Calculated properties

Formula & Space group & Method & Remark & Equilibrium electron-hole pair density of the undoped crystal at 600 K [cm^-3] & Equilibrium electron-hole pair density of the undoped crystal at 900 K [cm^-3] \\
\hline
hexagonal CuRhO2 & P63/mmc, No. 194 & r2SCAN + spin-orbit coupling & The undoped crystal's own electrons and holes change the coefficient by 10 μV/K or more up to 10¹⁹ per cm³ at 900 K, and the second set's often at heavier doping and lower temperature too. Those values, of which some even have their sign reversed, hang on the gap, and on giving electrons and holes the same relaxation time. r2SCAN usually makes a gap too narrow. HSE06 gives these bands a gap of 2.25 eV & 3e+16 & 1.4e+18 \\
tetragonal CdIn2SiAs4 & I-42m, No. 121 & r2SCAN + spin-orbit coupling & The undoped crystal's own electrons and holes change the coefficient by 10 μV/K or more up to 10¹⁹ per cm³ at 900 K, and the second set's often at heavier doping and lower temperature too. Those values hang on the gap, and on giving electrons and holes the same relaxation time. r2SCAN usually makes a gap too narrow. HSE06 gives these bands a gap of 0.94 eV & 2.1e+16 & 3.3e+17 \\
orthorhombic HgCd2Se2S & Cmc21, No. 36 & HSE06 + spin-orbit coupling & - & 2.9e+14 & 2.2e+16 \\
orthorhombic Cs2Te2 & Pbam, No. 55 & r2SCAN + spin-orbit coupling & The undoped crystal's own electrons and holes change the coefficient by 10 μV/K or more up to 10¹⁸ per cm³ at 900 K, and the second set's often at heavier doping and lower temperature too. Those values hang on the gap, and on giving electrons and holes the same relaxation time. r2SCAN usually makes a gap too narrow. HSE06 gives these bands a gap of 1.74 eV & 1e+15 & 1.4e+17 \\